the PdAu2Zn6(100) surface (space group No. 12) (8.3 Å film) was studied in LDA, where its WF equals 4.24 eV.